Compound; Case; Theory; Remark; Result
bare TaC(100); etch step SF6(g) → 2 F (each on 1 Ta) + SF4 (on 1 Ta), where the SF4 is held only through its F, with no bond from its S to the surface (SF6 breaking its S-F bond), 1.29 nm² cell; RPBE//r2SCAN+rVV10; not checked against measurements; energy of reaction, separated reactants to product -4.83 eV
the reaction HCOOH* → CHOH* + O* on Mo(110) precovered with 3.6 PF3 per nm²; 1.12 nm² cell; rev-vdW-DF2; not checked against measurements; energy of reaction with all species adsorbed separately -1.19 eV
c-[C(CHCH)CH(O)CHCHCH]* + O* → c-[C(CHC)CH(O)CHCHCH]* + OH* on Rh(100); -; r2SCAN+rVV10//rev-vdW-DF2; not checked against measurements; energy of reaction with all species adsorbed separately -0.10 eV
Cl transfer to the surface (SiHCl3* → SiHCl2* + Cl*) on the Si-terminated (112) slab of tetragonal MoSi2 with a preadsorbed F layer of 14.5 atoms nm⁻²; supercell area of 1.24 nm²; optB88-vdW//rev-vdW-DF2; "not checked against measurements; the surface itself rearranges; the layer rearranges into a higher form than its reference, and a lower one may exist; an adsorbed state may be short-lived; the layer has a lower arrangement that the search missed; may include a further rebuilding of the surface"; energy of reaction with all species adsorbed separately 0.65 eV
the reaction SiH2Br* → SiH2* + Br* on Sc/Si-terminated ScSi(010) (axes c < a < b); -; rev-vdW-DF2; "not checked against measurements; a bond is so stretched that an adsorbate may be little more than its pieces"; energy of reaction with all species adsorbed separately -0.71 eV
α-cristobalite SiO2(101) with 4.9 single silanols per nm²; "reaction O-InMe2* + H → O-InMe* + CH4 (ligand's removal by a hydrogen atom; following O-H* + InMe3 → O-InMe2* + CH4; the grafted In is bonded to one O and one OH of the surface), 1.63 nm² cell"; r2SCAN+rVV10; not checked against measurements; "ΔE from infinitely separated reactants to infinitely separated products -1.88 eV; E(adsorbed products before desorption) − E(separated reactants) -2.05 eV; gaseous product desorption energy 0.17 eV"
surface reaction MoF6* + SiCl3* ⟶ MoF5* + SiCl3F* on the Si-terminated Mo5Si3(110) slab; -; rev-vdW-DF2; this method puts whole depositions too far uphill; energy of reaction with all species adsorbed separately -0.71 eV
hydroxylated m-HfO2(-111) slab carrying 2.3 terminal OH and 2.3 bridging OH groups per square nanometre; reaction O-H* + InCp → O-In* + CpH (first ligand exchange), cell area 1.31 nm²; HSE06-D3(BJ)//r2SCAN+rVV10; "not checked against measurements; other bonds change too"; "ΔE from infinitely separated reactants to infinitely separated products 0.01 eV; E(adsorbed products before desorption) − E(separated reactants) -0.66 eV; gaseous product desorption energy 0.67 eV"